## MgCdSi2P4 (I-4)
DFT-r2SCAN results
bulk modulus K: 82 GPa

## NaCsTa2S4 (P-3m1)
PET-MAD-S 1.6 (machine-learned potential) results
elastic stiffness constant C44: 39.58 GPa
Hill-averaged Poisson ratio: 0.241
longitudinal wave speed cL in a polycrystal: 4.609 km s⁻¹
polycrystalline transverse sound velocity: 2.694 km s⁻¹
θD from elastic constants: 327.2 K

## In4Bi (P-3m1), uniaxial strain ∥ [1-100]: -0.8%
DFT-r2SCAN results
avg. transverse strain εT: 0.366 %

## Hg3ZnSTe3 (R3m), (11-20) plane strained biaxially by +2.4%
HISS results
V/N: 31 Å^3/atom

## TaWV2S8 (Pmm2), (010) plane strained biaxially by +1.6%
DFT (LDA) results
net spin moment: 0.0 Bohr magnetons per atom

## SrGa2 (P6/mmm)
r2SCAN+SOC results
electronic density of states near the Fermi level (within about 0.2 eV): 0.399 states/eV per atom
average Fermi velocity: 5.658 10⁵ m/s

## MgIr2Ga (P4/mmm), +1.5% biaxial strain parallel to (100), zero out-of-plane strain
PET-OMAD-S (machine-learned potential) results
lowest optical phonon frequency at Γ (imaginary shown as negative): 78.61 1/cm

## AgIn2SbTe2 (I-4m2)
DFT-HSE06 results
calculated band gap Eg: 0.5 eV